First-principles data

Y8Al3AsO19 (space group P21) by r²SCAN → energy above competing phases 30 meV/atom